regular Hf–O bond near the a-HfO₂/monolayer WS₂ interface, 2.2 Å into the amorphous HfO2 from interface 1, total charge 0, reaction: Hf-O + HF → Hf-F + H-O | HSE06+D3(BJ) (remark: one path at one site in one model; a doubtful saddle; no saddle lies above both ends; not checked against measurements) | ETS − E(site⁰) − E(HF, gas) 0.26 eV
a regular Al-O bond near the interface of Al2O3 on GaN(0001), 1.1 Å into the amorphous Al2O3 from interface 2, the N face, (000-1), of GaN against Al2O3, total charge 0, reaction: among the atoms of Al-O + HF, a step that breaks Al-O and O-H and forms Al-O and O-H | RPBE (remark: one path at one site in one model; a more direct path may be much lower; more than one step, with one saddle converged; not checked against measurements) | ETS − E(site⁰) − E(HF, gas) 3.12 eV
non-defective Hf-O bond near the HfO₂-on-Ge(001) interface, 1.8 Å into the amorphous HfO2 from interface 1, the upper (001) face of Ge against HfO2, total charge 0, reaction: among the atoms of Hf-O + HF, a step that breaks O-Hf, O-Hf, O-Hf, O-Hf, Hf-O and O-H and forms O-Hf and O-H | RPBE (remark: one path at one site in one model; a more direct path may be much lower; not checked against measurements) | ETS − E(site⁰) − E(HF, gas) 1.01 eV